{"compound": "C6H2ClLi2N9", "space_group": "P1", "method": "r2SCAN+rVV10", "electron mass 20° off the [1−11] direction [mₑ]": 1.5, "electron mass 9° off the [110] direction [mₑ]": 1.7, "electron mass 19° off the [10−1] direction [mₑ]": 2.4}
{"compound": "Rb5AgAs2", "space_group": "P63/mmc", "method": "r2SCAN+rVV10", "m_e* (∥ ab) [mₑ]": 0.28, "m_e* along c [mₑ]": 0.19}
{"compound": "Ag2PbMnBr8", "space_group": "P2/m", "method": "r2SCAN+U+rVV10", "ω_p [eV]": 1.24, "Fermi-surface rms average of v_F [×10⁵ m/s]": 1.70, "λ × ρ_0 [×10⁻¹⁶ Ω m²]": 59.6, "ω_p,min [eV]": 0.56, "largest principal value of ω_p [eV]": 1.51, "ρλ along the most favorable axis [×10⁻¹⁶ Ω m²]": 40.4}
{"compound": "InMnCrC", "space_group": "P-3m1", "method": "r2SCAN meta-GGA", "occupation n_3d per Cr atom": 4.9, "occupied Cr 3d band center relative to the Fermi level [eV]": -2.59, "occupation n_3d per Mn atom": 5.6, "occupied Mn 3d band center relative to the Fermi level [eV]": -2.91, "occupation n_5s per In atom": 1.1, "occupied In 5s band center relative to the Fermi level [eV]": -6.02}
{"compound": "C12H14N2S6", "space_group": "P-1", "method": "r2SCAN+rVV10", "calculated band gap [eV]": 0.97}
{"compound": "Ra2ZnReO6", "space_group": "Fm-3m", "method": "r2SCAN meta-GGA", "L*": 48, "a* value": 0.00, "b*": -8, "chroma C*": 8}
{"compound": "CuTbPbSe3", "space_group": "Pnma", "method": "r2SCAN meta-GGA", "shortest Cu–Se bond length [Å]": 2.42, "shortest Tb–Se bond length [Å]": 2.85, "shortest Pb–Se bond length [Å]": 3.13}
{"compound": "Rh6NiCr", "space_group": "P4/mmm", "method": "r2SCAN meta-GGA", "reflectivity at 450 nm [%]": 72, "reflectivity at 550 nm [%]": 74, "reflectivity at 633 nm [%]": 77, "reflectivity at 650 nm [%]": 77}
{"compound": "GaLi3Cs2O4", "space_group": "Ibam", "method": "HSE06 hybrid DFT", "calculated band gap [eV]": 5.51}
{"compound": "PdRbCs2O2", "space_group": "Pnnm", "method": "HSE06 hybrid DFT", "calculated band gap [eV]": 1.74}
{"compound": "SnCrO4", "space_group": "C2/m", "method": "r2SCAN+U", "spin splitting between the valence band edges [eV]": 0.48, "CBM offset between the two spin channels [eV]": 2.06}
{"compound": "NiMgBr4", "space_group": "R-3m", "method": "r2SCAN+U+rVV10", "E above hull [meV per atom]": 8, "ρ_calc [g cm⁻³]": 4.45}
{"compound": "Fe6CoRh5", "space_group": "Immm", "method": "r2SCAN meta-GGA", "mean Bader charge on iron atoms [e]": 0.61, "mean Bader charge on cobalt atoms [e]": -0.10, "mean Bader charge on rhodium atoms [e]": -0.71}
{"compound": "AsIF8", "space_group": "C2/c", "method": "r2SCAN+rVV10", "occupation n_4s per As atom": 0.6, "occupied As 4s band center relative to the valence band maximum [eV]": -10.46, "occupation n_4p per As atom": 0.9, "occupied As 4p band center relative to the valence band maximum [eV]": -6.66, "occupation n_5p per I atom": 3.0, "occupied I 5p band center relative to the valence band maximum [eV]": -2.95}
{"compound": "ordered Ba0.75Sr0.25Au", "space_group": "Im-3m", "method": "r2SCAN meta-GGA", "mean Ba Bader volume [Å³]": 26.9, "mean Sr Bader volume [Å³]": 20.8, "mean Au Bader volume [Å³]": 36.2}
{"compound": "CeCoIn5", "space_group": "P4/mmm", "method": "r2SCAN meta-GGA", "Im ε_inter at ħω = 3 eV": 16, "Im ε_inter at ħω = 5 eV": 8.0}
{"compound": "Co3Ni3Te8", "space_group": "R-3m", "method": "r2SCAN meta-GGA", "mean ε2 over 800–2500 nm (interband only, no Drude term)": 34}
{"compound": "SnMn2Tl2S6", "space_group": "C2/m", "method": "r2SCAN meta-GGA", "orbital-resolved DOS at E_F for Tl 6s (eV⁻¹ per Tl atom)": 0.040, "orbital-resolved DOS at E_F for Tl 6p (eV⁻¹ per Tl atom)": 0.093, "orbital-resolved DOS at E_F for Mn 3d (eV⁻¹ per Mn atom)": 0.54, "orbital-resolved DOS at E_F for Sn 5s (eV⁻¹ per Sn atom)": 0.009, "orbital-resolved DOS at E_F for Sn 5p (eV⁻¹ per Sn atom)": 0.025, "orbital-resolved DOS at E_F for S 3p (eV⁻¹ per S atom)": 0.38}
{"compound": "RhAgCl4", "space_group": "C2/m", "method": "r2SCAN+rVV10", "formation energy [eV atom⁻¹]": -0.81}
{"compound": "C6H20CuNiO16", "space_group": "P-1", "method": "r2SCAN+U+rVV10", "shear modulus of elasticity [GPa]": 12.8, "elastic modulus (E) [GPa]": 33.5, "Poisson's coefficient ν": 0.31, "ρ_calc [g cm⁻³]": 2.18, "K [GPa]": 24.7, "universal elastic anisotropy index": 2.5}
{"compound": "AlHfY2N", "space_group": "P4/mmm", "method": "r2SCAN meta-GGA", "ratio of absorption cross-section to particle volume for a small sphere suspended in water at wavelengths of 400 to 700 nm [μm²/μm³]": 14, "ratio of absorption cross-section to particle volume for a small sphere suspended in water at wavelengths of 700 to 1350 nm [μm²/μm³]": 3.6}
{"compound": "ZnV4C2P", "space_group": "P-6m2", "method": "r2SCAN meta-GGA", "shear modulus of elasticity [GPa]": 134, "elastic modulus (E) [GPa]": 325, "Poisson's coefficient ν": 0.22, "ρ_calc [g cm⁻³]": 5.87, "K [GPa]": 190, "universal elastic anisotropy index": 0.06}
{"compound": "RuCuAgF6", "space_group": "P4_2nm", "method": "HSE06 hybrid DFT", "calculated band gap [eV]": 0.78}
{"compound": "GaBa2Se4", "space_group": "P2_1/c", "method": "r2SCAN+rVV10", "E above hull [meV per atom]": 0.0, "atomization energy per atom [eV atom⁻¹]": 4.30, "ρ_calc [g cm⁻³]": 5.16}
{"compound": "Fe2NaI2Br6", "space_group": "P-1", "method": "r2SCAN+U+rVV10", "m_e* [mₑ]": 1.70}
{"compound": "RbLiN2O6", "space_group": "C2/c", "method": "r2SCAN meta-GGA", "energy offset between the first and second valence bands [eV]": 0.00}
{"compound": "Y4Cu3In", "space_group": "Pmm2", "method": "r2SCAN meta-GGA", "cell volume per atom [A^3/atom]": 23.2}
{"compound": "NiCr3Sb4", "space_group": "P-3m1", "method": "r2SCAN meta-GGA", "mean Cr Bader volume [Å³]": 12.8, "mean Ni Bader volume [Å³]": 13.7, "mean Sb Bader volume [Å³]": 27.1}
{"compound": "RbCO2N5", "space_group": "Cc", "method": "HSE06 hybrid DFT", "calculated band gap [eV]": 4.27}
{"compound": "Hf5Ga3", "space_group": "P63/mcm", "method": "r2SCAN meta-GGA", "worst-axis ρ_0λ [×10⁻¹⁶ Ω m²]": 30.6, "current spin polarisation P [%]": -7}
{"compound": "BiY6O12", "space_group": "R-3", "method": "r2SCAN meta-GGA", "occupation n_2p per O atom": 4.9, "occupied O 2p band center relative to the valence band maximum [eV]": -1.64}
{"compound": "MnSbS3", "space_group": "Pnma", "method": "r2SCAN+rVV10", "density of states at the Fermi level [per eV per atom]": 0.093}